Computed values

[HSE12] La3Zn8GaIn3 in P-1, pair in the middle configuration: density of electronic states g(E) within roughly 0.4 eV on either side of the Fermi level = 0.311 states/eV per atom
[r²SCAN] Ti4NiAgAl6 in Imm2, V_Al^0 (site 3 of 6), calculated in a cell of 24 atoms: density of electronic states g(E) within roughly 0.4 eV on either side of the Fermi level = 0.742 states/eV per atom
[GGA-PBEsol] NbIr in P4/mmm, Rh_Nb, doped with 25% rhodium: density of electronic states g(E) within roughly 0.4 eV on either side of the Fermi level = 0.578 states/eV per atom
[r²SCAN+SOC] MgRh2PdB in P4/mmm, Mg_Rh^0, calculated in a cell of 30 atoms: density of electronic states g(E) within roughly 0.4 eV on either side of the Fermi level = 0.564 states/eV per atom
[rev-vdW-DF2] TaWSi4 in C2/m: density of electronic states g(E) within roughly 0.4 eV on either side of the Fermi level = 0.245 states/eV per atom
[HSE] Sc2ZnGa in P4/mmm, Al_Ga, on 1 of 8 sublattice sites: density of electronic states g(E) within roughly 0.4 eV on either side of the Fermi level = 0.456 states/eV per atom
[GGA-PBEsol] Ca6Au5Cu in Cmmm, V_Au^0 (site 3 of 3), calculated in a cell of 36 atoms: density of electronic states g(E) within roughly 0.4 eV on either side of the Fermi level = 0.632 states/eV per atom
[r²SCAN] WRh3 in P6_3/mmc, Sr_Rh, doped with 8.33% strontium: density of electronic states g(E) within roughly 0.4 eV on either side of the Fermi level = 0.744 states/eV per atom
[GGA-PBEsol] Co7Al in Fm-3m, Ga_Co (next to 12 Co), on 1 of 28 sublattice sites: density of electronic states g(E) within roughly 0.4 eV on either side of the Fermi level = 1.363 states/eV per atom, spin polarisation in the vicinity of the Fermi level = -52.30 %, maximum local spin moment = 1.531 Bohr magnetons
[r²SCAN+D3(BJ)] MoVS3Se in Pmm2, P_S (site 2 of 3), on 1 of 12 sublattice sites: density of electronic states g(E) within roughly 0.4 eV on either side of the Fermi level = 0.414 states/eV per atom
[r²SCAN+SOC] Ga5NAs4 in Imm2, V_As^0 (site 1 of 2), calculated in a cell of 30 atoms: density of electronic states g(E) within roughly 0.4 eV on either side of the Fermi level = 0.159 states/eV per atom
[rev-vdW-DF2] PtSSe in P-3m1, In_Pt, on 1 of 8 sublattice sites: density of electronic states g(E) within roughly 0.4 eV on either side of the Fermi level = 0.233 states/eV per atom
[r²SCAN] ScTi2Al4 in I4/mmm, Hf_Ti, on 1 of 8 sublattice sites: density of electronic states g(E) within roughly 0.4 eV on either side of the Fermi level = 0.808 states/eV per atom
[r²SCAN+D3(BJ)] NbW3 in P4_2/mmc, V_Nb^0, calculated in a cell of 32 atoms: density of electronic states g(E) within roughly 0.4 eV on either side of the Fermi level = 0.616 states/eV per atom
[HSE] Sc3ZrO in Pm-3m: density of electronic states g(E) within roughly 0.4 eV on either side of the Fermi level = 1.076 states/eV per atom
[BLYP] Ni3Au3Te8 in R-3m, Fe substituting for Au (4-fold site), 1 in 6: density of electronic states g(E) within roughly 0.4 eV on either side of the Fermi level = 0.679 states/eV per atom, spin polarisation in the vicinity of the Fermi level = -3.39 %, total spin magnetic moment of the cell = 1.886 Bohr magnetons, maximum local spin moment = 2.639 Bohr magnetons